First-principles data

DFT (r2SCAN) run on amorphous Ga-Zn oxide (Ga:Zn = 2:1), Zn atom (bonded to 5 O; to 4 O without the defect; 3.81 Å from the defect) at an O vacancy holding one H (charge -1; as H on metal; the missing O was bonded to 2 Ga and 1 Zn; nearest metals Ga at 1.8 Å, Ga at 1.9 Å, Ga at 3.1 Å, Ga at 3.1 Å and Zn at 3.3 Å) (remark: not checked against measurements; a learned potential made the glass; metals trap two of the electrons; without the cell's charged background, about 0.2 eV higher per unit of positive charge; with the core hole its sign may differ) finished: Zn 1s XPS binding energy shift (initial-state approximation) referenced to the mean of all Zn sites in the defect-free film = -0.09 eV, Zn 1s binding energy shift in the initial-state approximation, relative to the same atom without the defect = -0.06 eV
DFT (r2SCAN) run on amorphous indium zinc oxide with an atomic In:Zn ratio of 1:2, Zn atom (neighbours O at 1.98, 1.99, 1.99 and 2.08 Å; H at 1.83 Å; nearest metal Zn at 2.91 Å; 1.83 Å from the defect) at interstitial H (charge -1; as H on metal; nearest metals Zn at 1.8 Å, In at 1.9 Å, In at 2.3 Å, Zn at 2.8 Å and Zn at 3.2 Å) (remark: not checked against measurements; a learned potential made the glass; usually not the lowest form at this charge; includes a lasting rearrangement of the glass; without the cell's charged background, about 0.2 eV higher per unit of positive charge; with the core hole its sign may differ) finished: Zn 1s XPS binding energy shift (initial-state approximation) referenced to the mean of all Zn sites in the defect-free film = 0.03 eV, Zn 1s binding energy shift in the initial-state approximation, relative to the same atom without the defect = -0.04 eV
DFT (r2SCAN) run on amorphous gallium zinc oxide with an atomic Ga:Zn ratio of 1:2, Zn atom (bonded to 3 O; to 4 O without the defect; 2.11 Å from the defect) at an O vacancy holding one H (charge -1; as H on metal; the missing O was bonded to 1 Ga and 3 Zn; nearest metals Zn at 1.3 Å, Ga at 1.7 Å, Zn at 2.0 Å, Zn at 2.1 Å and Zn at 3.2 Å) (remark: not checked against measurements; a learned potential made the glass; it may ionize in a larger cell; metals trap two of the electrons, and in HSE06 such forms are almost never as stable as charge +1; without the cell's charged background, about 0.2 eV higher per unit of positive charge; with the core hole its sign may differ) finished: Zn 1s XPS binding energy shift (initial-state approximation) referenced to the mean of all Zn sites in the defect-free film = 0.81 eV, Zn 1s binding energy shift in the initial-state approximation, relative to the same atom without the defect = 0.55 eV
DFT (r2SCAN) run on amorphous indium zinc oxide with an atomic In:Zn ratio of 1:5, Zn atom (bonded to 4 O; 3.82 Å from the defect) at an O vacancy holding two H (charge +2; as one H on metal and a hydroxyl; the missing O was bonded to 4 Zn; nearest metals Zn at 1.9 Å, Zn at 2.0 Å, Zn at 2.2 Å, Zn at 2.4 Å and Zn at 2.7 Å) (remark: not checked against measurements; a learned potential made the glass; without the cell's charged background, about 0.2 eV higher per unit of positive charge; with the core hole its sign may differ) finished: Zn 1s XPS binding energy shift (initial-state approximation) referenced to the mean of all Zn sites in the defect-free film = 0.35 eV, Zn 1s binding energy shift in the initial-state approximation, relative to the same atom without the defect = -0.11 eV
DFT (r2SCAN) run on amorphous In-Ga-Zn-O (In:Ga:Zn = 2:1:3), Zn atom (bonded to 4 O and 1 H; to 4 O without the defect; 1.86 Å from the defect) at interstitial H (charge -1; as H on metal; nearest metals Zn at 1.7 Å, Zn at 1.8 Å, Zn at 1.9 Å, Ga at 3.5 Å and In at 3.5 Å) (remark: not checked against measurements; a learned potential made the glass; usually not the lowest form at this charge; includes a lasting rearrangement of the glass; without the cell's charged background, about 0.2 eV higher per unit of positive charge; with the core hole its sign may differ) finished: Zn 1s XPS binding energy shift (initial-state approximation) referenced to the mean of all Zn sites in the defect-free film = 0.05 eV, Zn 1s binding energy shift in the initial-state approximation, relative to the same atom without the defect = 0.59 eV
DFT (r2SCAN) run on amorphous In-Ga-Zn oxide (In:Ga:Zn = 2:1:2), Zn atom (bonded to 4 O; 3.15 Å from the defect) at an O vacancy (charge +2; the missing O was bonded to 1 In and 3 Zn; nearest metals Zn at 1.9 Å, Zn at 2.4 Å, Zn at 2.4 Å, In at 2.6 Å and Zn at 3.1 Å) (remark: not checked against measurements; a learned potential made the glass; without the cell's charged background, about 0.2 eV higher per unit of positive charge; with the core hole its sign may differ) finished: Zn 1s XPS binding energy shift (initial-state approximation) referenced to the mean of all Zn sites in the defect-free film = -0.38 eV, Zn 1s binding energy shift in the initial-state approximation, relative to the same atom without the defect = -0.23 eV
DFT (r2SCAN) run on amorphous In-Zn oxide (In:Zn = 1:3), Zn atom (bonded to 4 O; 2.89 Å from the defect) at interstitial H (charge -1; as H on metal; nearest metals Zn at 1.7 Å, In at 1.9 Å, Zn at 2.2 Å, In at 2.5 Å and Zn at 2.9 Å) (remark: not checked against measurements; a learned potential made the glass; usually not the lowest form at this charge; without the cell's charged background, about 0.2 eV higher per unit of positive charge; with the core hole its sign may differ) finished: Zn 1s XPS binding energy shift (initial-state approximation) referenced to the mean of all Zn sites in the defect-free film = -0.26 eV, Zn 1s binding energy shift in the initial-state approximation, relative to the same atom without the defect = -0.07 eV
DFT (r2SCAN) run on amorphous gallium zinc oxide with an atomic Ga:Zn ratio of 1:1, Zn atom (bonded to 4 O; to 3 O without the defect; 3.39 Å from the defect) at interstitial H (charge +1; as a hydroxyl; nearest metals Zn at 2.3 Å, Ga at 2.6 Å, Ga at 2.6 Å, Zn at 2.6 Å and Zn at 2.7 Å) (remark: not checked against measurements; a learned potential made the glass; without the cell's charged background, about 0.2 eV higher per unit of positive charge; with the core hole its sign may differ) finished: Zn 1s XPS binding energy shift (initial-state approximation) referenced to the mean of all Zn sites in the defect-free film = 0.42 eV, Zn 1s binding energy shift in the initial-state approximation, relative to the same atom without the defect = -0.16 eV
DFT (r2SCAN) run on amorphous In-Ga-Zn oxide (In:Ga:Zn = 1:4:1), Zn atom (neighbours O at 1.93, 1.98 and 2.00 Å; H at 1.70 Å; nearest metal Ga at 2.98 Å; 1.7 Å from the defect) at an O vacancy holding one H (charge -1; as H on metal; the missing O was bonded to 2 Ga and 1 Zn; nearest metals Ga at 1.3 Å, Ga at 1.7 Å, Zn at 2.1 Å, Ga at 3.0 Å and Ga at 3.5 Å) (remark: not checked against measurements; a learned potential made the glass; metals trap two of the electrons, and in HSE06 such forms are almost never as stable as charge +1; without the cell's charged background, about 0.2 eV higher per unit of positive charge; with the core hole its sign may differ) finished: Zn 1s XPS binding energy shift (initial-state approximation) referenced to the mean of all Zn sites in the defect-free film = 0.48 eV, Zn 1s binding energy shift in the initial-state approximation, relative to the same atom without the defect = 0.79 eV
DFT (r2SCAN) run on amorphous gallium zinc oxide with an atomic Ga:Zn ratio of 1:5, Zn atom (bonded to 4 O; 3.84 Å from the defect) at interstitial H (charge -1; as a hydroxyl; nearest metals Zn at 2.3 Å, Zn at 2.5 Å, Zn at 2.8 Å, Zn at 3.0 Å and Zn at 3.4 Å) (remark: not checked against measurements; a learned potential made the glass; metals trap two of the electrons, and in HSE06 such forms are almost never as stable as charge +1; includes a lasting rearrangement of the glass; without the cell's charged background, about 0.2 eV higher per unit of positive charge; with the core hole its sign may differ) finished: Zn 1s XPS binding energy shift (initial-state approximation) referenced to the mean of all Zn sites in the defect-free film = -0.18 eV, Zn 1s binding energy shift in the initial-state approximation, relative to the same atom without the defect = -0.07 eV
DFT (r2SCAN) run on amorphous In-Ga-Zn oxide (In:Ga:Zn = 1:3:6), Zn atom (bonded to 4 O; 3.08 Å from the defect) at interstitial H (charge -1; as a hydroxyl; nearest metals Zn at 2.3 Å, Zn at 2.4 Å, Ga at 2.6 Å, Zn at 2.6 Å and In at 3.0 Å) (remark: not checked against measurements; a learned potential made the glass; metals trap two of the electrons, and in HSE06 such forms are almost never as stable as charge +1; includes a lasting rearrangement of the glass; without the cell's charged background, about 0.2 eV higher per unit of positive charge; with the core hole its sign may differ) finished: Zn 1s XPS binding energy shift (initial-state approximation) referenced to the mean of all Zn sites in the defect-free film = -0.32 eV, Zn 1s binding energy shift in the initial-state approximation, relative to the same atom without the defect = -0.45 eV
DFT (r2SCAN) run on amorphous indium zinc oxide with an atomic In:Zn ratio of 1:1, Zn atom (bonded to 4 O; 3.68 Å from the defect) at an O vacancy (charge 0; the missing O was bonded to 1 In and 2 Zn; nearest metals Zn at 1.4 Å, Zn at 1.7 Å, In at 1.9 Å, Zn at 3.4 Å and Zn at 3.5 Å) (remark: not checked against measurements; a learned potential made the glass; with the core hole its sign may differ) finished: Zn 1s XPS binding energy shift (initial-state approximation) referenced to the mean of all Zn sites in the defect-free film = 0.12 eV, Zn 1s binding energy shift in the initial-state approximation, relative to the same atom without the defect = 0.02 eV
DFT (r2SCAN) run on InGaZnO4 in the amorphous phase, Zn atom (bonded to 4 O and 1 H; to 4 O without the defect; 2.00 Å from the defect) at an O vacancy with one H 2.2 Å away (charge -1; as H on metal; the missing O was bonded to 1 Ga and 2 Zn; the metals nearest to the vacant site are Zn at 1.6 Å, Ga at 1.7 Å, Zn at 1.7 Å, Zn at 2.7 Å and Zn at 3.3 Å) (remark: not checked against measurements; a learned potential made the glass; it may ionize in a larger cell; metals trap two of the electrons, and in HSE06 such forms are almost never as stable as charge +1; without the cell's charged background, about 0.2 eV higher per unit of positive charge; with the core hole its sign may differ) finished: Zn 1s XPS binding energy shift (initial-state approximation) referenced to the mean of all Zn sites in the defect-free film = 0.33 eV, Zn 1s binding energy shift in the initial-state approximation, relative to the same atom without the defect = 0.07 eV